Calculated properties

* Ti2NbAl3 (Cmmm, no. 65), In(Al) (next to 4 Al, 2 Nb and 6 Ti), 1 of 18 replaced: AM05 density of states within about 0.4 eV of the Fermi level 0.696 states/eV per atom